Calculated properties

formula  space group  case  method  remark  result
lanthanum- and tungsten-doped TiO2 anatase (2 La and 1 W in place of titanium in 8 formula units)  -  lowest-energy configuration found, zero stress, space group P1  r²SCAN+rVV10  not checked against measurements; the anatase cell is probably only metastable; the anatase cell is partly reconstructed  effective CN of Ti atoms 4.6
diamond cubic Si  Fd-3m  interstitial B, charge -1  DFT-PBEsol  rough, as its electronic state depends on the k-points; sensitive to a small gap between the defect's levels  minimum principal value of the onsite force-constant tensor Φii of the boron atom 7.0 eV/Å²; intermediate principal on-site spring constant k_mid of boron 10.7 eV/Å²; on-site force constant of B along the stiffest direction 21.9 eV/Å²
Si3N4 on the polar faces of Al0.25Ga0.75N  -  Si atom (bonded to 2 N at 1.81 to 1.84 Å and 2 Si at 2.25 to 2.31 Å; 1.1 Å from the defect's centre; 3.7 Å into the amorphous Si3N4 from the interface at the N face (000-1) of Al0.25Ga0.75N) at an N vacancy (charge 0; spin moment 1 μB; 3.7 Å into the amorphous Si3N4 from the interface at the N face (000-1) of Al0.25Ga0.75N) in a stack  PBEsol ΔSCF on HSE06 geometries  atoms' shifts narrowly missed their lab check; one small model of the interface; the mean of any spin-split line; the carrier is trapped on other atoms nearby; the frozen core made Si's shifts 12% too large in test molecules  defect-induced shift in the Si 2p binding energy of the same atom -1.35 eV
the reactant complex of the gas-phase protolysis MoI4 + HCOOH → Mo(HCOO)I3 + HI  -  triplet  ωB97X-D3(BJ)  -  scissile Mo–I bond distance 2.59 Å; Mayer bond order (MBO) of the Mo–I bond cleaved during the reaction 1.10; scissile H–O bond distance 0.98 Å; Mayer bond order (MBO) of the H–O bond cleaved during the reaction 0.89; Mo–O separation for the bond created by the reaction 2.27 Å; Mo-O Mayer bond order (bond formed by the reaction) 0.26
MgO  Fm-3m  F on O's site next to Sc on Mg's site, charge 0, spin 1, about Cs symmetry, nucleus: O with 6 Mg at 2.06 to 2.14 Å, 3.62 Å from the atom with the most spin  PBEsol on HSE06 geometries  the ground state is unsure; not a gapped ground state in this method  ¹⁷O Fermi contact term -42.4 MHz; ¹⁷O anisotropic hfi parameter (A∥ − a)/2 -2.62 MHz; CQ(¹⁷O) 0.00 MHz; net spin within the atom's Voronoi cell 0.049 electrons
polar orthorhombic (Pca21) HfO2 with In on 6.25% of the cation sites and compensating vacancies on 1.56% of the O sites  -  (111) thin film, in-plane biaxial strain -2%, one Hf30In2O63 quasirandom supercell, homogeneous ferroelectric switching with the path passing through the tetragonal polymorph  DFT (LDA)  not checked against measurements; the tetragonal structure is distorted  polarisation switching barrier 47.0 meV per formula unit; E_reversed − E_initial (dopants fixed in place) 5.2 meV per formula unit; ferroelectric polarization Ps along c, half of the total reversal 2P_s 55.5 μC cm⁻²
hydroxylated hexagonal La2O3(0001) surface at a coverage of 10.0 OH nm⁻²  -  C atom (in C7H11HfN; bonded to 3 H and N; one of 2 alike) of the adsorbed product of the step O-H* + O-Hf(C5H5)(NMe2)2* → (O)2Hf(C5H5)(NMe2)* + HNMe2 (earlier: HfCp(NMe2)3 binds at O-H and loses NMe2 as HNMe2), surface coverage 0.83 nm⁻²  PBEsol ΔSCF on r²SCAN+rVV10 geometries  its lab check passed, but had no case like this; one of several forms of this termination; the surface is metastable, as it has a lower form; the product may have lower forms; a little less sure, as it converged slowly  C 1s core-level binding energy (CLBE, from the surface's pre-adsorption vacuum level, aligned to one measured peak) 289.74 eV
monoclinic HfO2  P21/c  Sn on Hf's site next to interstitial N, in its lowest form at each charge  DFT-r2SCAN  not checked against measurements  trap level Et − Ev (0/-) 1.77 eV; pressure dependence of the (0/-1) level above EV, d(ET − EV)/dP 14 meV/GPa; linear pressure coefficient of E_CBM − ε(0/-1) -9 meV/GPa
otherwise H-covered cubic SiC(001)-2×1 (3C polytype)  -  reaction NH3(g) → NH2* + H* (dissociative adsorption) at the two atoms of one dimer (bare Si and bare Si), 1.52 nm² surface cell  transition-state theory on RPBE//r²SCAN+rVV10  r2SCAN+rVV10 missed its lab check on barriers  log10 of the number of barrier crossings per second per free site from the gas at 1 Torr, 1600 °C 3.4; log₁₀ of the first-order rate constant for reaction from the adsorbed state, in s⁻¹, at 1100 °C 10.4; log₁₀ of the first-order rate constant for reaction from the adsorbed state, in s⁻¹, at 1350 °C 10.7; log₁₀ of the first-order rate constant for reaction from the adsorbed state, in s⁻¹, at 1600 °C 11.0
the aqueous cleavage of the Si-O bond of Si(NH2)2(OH)-OSiH3 (a cluster model of silicon oxynitride) by OH⁻ with N(CH3)4⁺  -  3 further explicit waters, etchant at 1 mol/L, its parts already together, associative path  r²SCAN-D4/SMD//B3LYP-D4  this method missed its lab check  Gibbs free energy of the reactant complex relative to the separated reactants at 25 °C -7.2 kJ/mol; relative Gibbs energy of TS1 (Si-O formation, 25 °C, separated reactants taken as zero) 43.5 kJ/mol; Gibbs energy of the addition intermediate at 25 °C measured from the isolated reactants 9.1 kJ/mol; ΔG‡(TS2) with respect to the separated reactants for Si–O bond scission at 25 °C 33.9 kJ/mol; product-complex free energy at 25 °C, referenced to the free reactants -14.3 kJ/mol
Al_i in amorphous La2Hf2O7  -  charge state q = +3, arithmetic mean over cells  RPA on r²SCAN's orbitals  not checked against measurements; a learned potential made the glass; a lower path may be missing; from 1 of 2 cells  ΔEm relative to r2SCAN for migration 10 Å from the lowest site 0.12 eV
ordered Hf0.5Zr0.5O2  #7  La_Zr–Sc_Hf pair, polar orthorhombic polymorph, (001) planes occupied alternately by hafnium and zirconium, defect with net charge -1, electron spin 1/2 and symmetry close to C1  r²SCAN on HSE06 geometries  this charge is never the stable one  N↑ − N↓ summed over all Hf atoms 0.01 electrons; N↑ − N↓ summed over all La atoms 0.03 electrons; N↑ − N↓ summed over all O atoms 0.99 electrons; N↑ − N↓ summed over all Sc atoms -0.01 electrons; N↑ − N↓ summed over all Zr atoms -0.02 electrons
amorphous gallium-zinc oxide (5:1 Ga:Zn)  -  O atom (neighbours Ga at 1.81 Å (which has 4 O), Zn at 1.90 Å (4 O), Zn at 1.97 Å (5 O); 2.46 Å from the defect) at an O vacancy with two H 3.8 and 4.0 Å away (charge +1; as unbonded H and H on metal; the missing O was bonded to 3 Ga; the metals nearest to the vacant site are Ga at 1.7 Å, Ga at 2.1 Å, Ga at 2.5 Å, Ga at 3.0 Å and Ga at 3.4 Å)  LAK on r²SCAN geometries  a learned potential made the glass; this form is never the stable one in HSE06  site-projected s spin magnetisation (PAW sphere) 0.003 electrons; p-orbital spin population in the atom's PAW sphere 0.057 electrons
reaction Cu(P(CH3)3)(Cp)* → Cu(Cp)* + P(CH3)3* on Cu(111)  -  -  RPBE//rev-vdW-DF2  -  transition-state energy relative to the gas-phase reactant 0.63 eV
an extra He atom in amorphous Ti35Al15N50  -  mean over cells, no tunneling  PBEsol + harmonic transition-state theory on rescaled r²SCAN geometries and vibrations  not checked against measurements; the glass itself settled at a site, which makes this unsure; leaves out a cell with no converged saddle; for H in metallic glasses such barriers are mostly above the measured ones; a learned potential made the glass; may be off by several orders of magnitude  log10 diffusivity (m²/s, 25 °C) -39.9; log10 diffusivity (m²/s, 100 °C) -33.2; log10 diffusivity (m²/s, 400 °C) -21.3
amorphous multicomponent oxide with In, Ga and Zn cations in a mole ratio of 10:1:1  -  In atom (bonded to 6 O at 2.11 to 2.34 Å), melt-quench model no. 7, without defects  HSE06 on r²SCAN geometries  such values missed their lab check, which had only other elements; a learned potential made the glass  quadrupole coupling constant C_Q of ¹¹⁵In 240 MHz
fluorinated bixbyite In2O3(111), F areal density 3.4 × 10¹⁴ cm⁻²  -  reaction In(en)* + 3 F* → In vacancy + InF3(en)(g) (en = ethylenediamine) at a top In atom (originally bonded to 3 O and 3 F), 1.78 nm² surface cell  RPBE//r²SCAN+rVV10  not checked against measurements  E_des(etch product) 2.48 eV
theta-Al2O3  -  F_O–Mg_Al pair, charge -1, spin 1/2, on the O site with 3 Al at a mean 1.83 Å and the Al site with 6 O at a mean 1.93 Å, about C1 symmetry, nucleus: O with 4 Al at 1.80 to 1.98 Å, 1.8 Å from the atom with the most spin  PBEsol on HSE06 geometries  this charge is never the stable one  ¹⁷O Fermi contact term -77.6 MHz; ¹⁷O anisotropic hfi parameter (A∥ − a)/2 -4.25 MHz; CQ(¹⁷O) -0.60 MHz; net spin within the atom's Voronoi cell 0.041 electrons
t-ZrO2 (101) slab in vacuum (P42/nmc, 6 cation layers)  -  bare, 1 Al_Zr + 1 F_O per 45 Å² cell in the first subsurface cation layer, hkl on a = 3.6, b = 3.6, c = 5.2 Å  LDA on r²SCAN+rVV10 geometries  the same calculation in r2SCAN+rVV10 missed its lab check  Al segregation energy ΔE_seg (mid-film reference, negative when energetically preferred) -0.168 eV per Al
tetragonal (P42/nmc) ZrO2 doped with 12.5 at.% Ti (cation basis)  -  polar-phase (001) in-plane lattice, ε∥ = -2%, this phase in its lowest-energy epitaxial orientation, single quasirandom Zr28Ti4O64 supercell  DFT-r2SCAN  the same calculation in r2SCAN+rVV10 missed its lab check  energy relative to the polar orthorhombic Pca2_1 film 12.5 meV per formula unit
(110)-oriented germanium in which every top surface atom carries one F atom  -  etch step (*Ge)GeF3 + *Ge-F → *Ge + *Ge + GeF4(g) (GeF4 leaving, with a neighbour's F; once the site has reacted with 2 F2), 1.36 nm² surface cell  RPBE//r²SCAN+rVV10  r2SCAN+rVV10 missed its lab check on desorption; a better way to the gas may need less; may include the relief of strain in an etched pit; other bonds change too  E_des of the gaseous product -1.25 eV
TS1 for aqueous H2SO5 oxidation of the Si-Ge bond in the SiGe cluster SiH(OH)2-GeH3  -  3 further explicit waters, etchant at 1 mol/L, its parts already together, multistep oxidation; at this point: Si-O forms and 2 H transfers  B3LYP-D4/C-PCM  -  Si(central)–Ge(leaving) bond length 2.389 Å; magnitude of the imaginary wavenumber 288 1/cm; interatomic distance r(Si-O) for the developing bond 2.568 Å; entering group–reaction centre–leaving group angle 81 deg
amorphous indium-gallium oxide (1:5 In:Ga)  -  O atom (bonded to 1 In and 3 Ga; to 1 In and 2 Ga without the defect; 3.82 Å from the defect) at an O vacancy (charge 0; the missing O was bonded to 3 Ga; nearest metals Ga at 1.9 Å, Ga at 2.2 Å, Ga at 2.4 Å, Ga at 2.6 Å and Ga at 3.9 Å)  DFT-r2SCAN  such values missed their lab check; a learned potential made the glass  ¹⁷O QCC (C_Q) -2.21 MHz; asymmetry parameter η of the electric field gradient tensor 0.82
RuTi  #221  vacancy-mediated migration of Si, replacing ruthenium, with a ruthenium-site vacancy as its partner  DFT-r2SCAN  not checked against measurements; a structure wasn't relaxed in its final electronic state; an upper bound; activation energies built on it missed their lab check  Em (3D) 4.12 eV; energy of the highest solute–vacancy exchange transition state above the lowest-energy solute–vacancy pair 2.42 eV